First-principles data

formula; symmetry; case; theory; remark; result; expt.
ScGa2N3; Imm2; -; PET-OMat-S (machine-learned potential); -; "isotropic shear modulus μ (Hill approximation) 64.56 GPa; Young's modulus E in the Hill approximation 169.6 GPa; Poisson's ratio ν_H in the Hill approximation 0.313; polycrystalline longitudinal sound velocity 6.942 km s⁻¹; polycrystalline transverse sound velocity 3.620 km s⁻¹; θ_D^el 516.6 K"; -
Ca2Pt5AuAl4; Cmmm; +1.5% uniaxial strain along [001], other dimensions held; HSE12; -; uniaxial tensile stress (negative in compression) 4.185 GPa; -
plumbic oxide (PbO2); C2/m; under uniaxial strain of +2% in the [010] direction; HSE06; -; "E(ε) − E(0) 3.090 meV atom⁻¹; uniaxial tensile stress (negative in compression) 3.284 GPa"; -
nickel monoaluminide (NiAl); P3m1; -; LDA; -; electronic density of states near the Fermi level (within about 0.2 eV) 0.580 states/eV per atom; -
CdZnSnSe4; I-4; -; PBEsol+D3(BJ); -; hole eff. mass (directional harmonic avg.) 0.189 mₑ; -
Mn3FeAl4; P4/mmm; -; PBEsol; doubtful; "isotropic shear modulus μ (Hill approximation) 86.77 GPa; Young's modulus E in the Hill approximation 220.7 GPa; elastic constant C33 176.8 GPa; Poisson's ratio ν_H in the Hill approximation 0.272; polycrystalline longitudinal sound velocity 7.043 km s⁻¹; polycrystalline transverse sound velocity 3.942 km s⁻¹"; -
scandium monosilicate (Sc2SiO5); I4_1/amd; -; mBEEF; -; cell volume per atom 12.6 Å³ per atom; -
Cs2Mg3Zr2S8; P-1; -; r2SCAN+rVV10; -; ΔH_f -1.72 eV/atom; -
MnNi7; Fm-3m; under biaxial strain of -0.75% in the (001) plane; MEAM (force field); without LO-TO splitting; maximum zone-center phonon frequency (no LO-TO splitting) 333 cm⁻¹; -
InGa2Al3As4Sb2; Cm; -; optB86b-vdW; doubtful: the gap is so narrow that the bands may be crossed or inverted; calculated electronic band gap 0.10 eV; -
6H-ZnS; P63mc; at 3 GPa; r2SCAN; -; "a-axis length 3.764 angstrom; c 18.48 angstrom; density 4.283 g/cm³; nearest-neighbor distance averaged over all atoms 2.306 angstrom; shortest S nearest-neighbour distance 2.305 angstrom; longest S bond length in the first coordination shell 2.310 angstrom"; ZnS (6H, P63mc) at ambient pressure: a = 3.82, c = 18.72 Å, density = 4.099 g/cm³
CdZn3Te4; P-43m; with the lattice vectors of PbZn3Te4; r2SCAN; -; lowest optical phonon frequency at Γ (imaginary shown as negative) 50.85 cm⁻¹; -
Mg3Hg2ZnS6; P3m1; -; PBEsol; -; θ_D^el 236.8 K; -
Cu2ZnCl4; I-42m; -; r2SCAN; -; electron band mass 0.35 mₑ; -
GaAlPN; Pmm2; -; PET-MAD-S 1.6 (machine-learned potential); -; cell volume per atom 15.1 Å³ per atom; -
TiPt2Al; Fm-3m; -; PBEsol; -; cell volume per atom 15.0 Å³ per atom; -